DFT results

1. beta-Ca2SiO4 (space group P21/c), O vacancy, site 4e at 0.15 0.17 0.14, in the growth that favours it most: r2SCAN with HSE06 band edges formation energy with Fermi level at valence band top (charge +2) -6.19 eV, formation energy with Fermi level at valence band top (charge +1) -1.79 eV, formation energy with Fermi level at valence band top (charge 0) 1.21 eV, formation energy with Fermi level at valence band top (charge -1) 7.35 eV, formation energy with Fermi level at valence band top (charge -2) 14.15 eV